Computed values

* BaPbNCl in Pmm2, at 3 GPa: DFT (r2SCAN) lattice constant a 3.708 Å, cell length b 5.581 Å, lattice parameter c 4.911 Å, crystallographic density Dx 6.437 g/cm^3, average nearest-neighbor distance ⟨dNN⟩ 2.575 Å, distance from lead to the closest atom in its first coordination shell 2.302 Å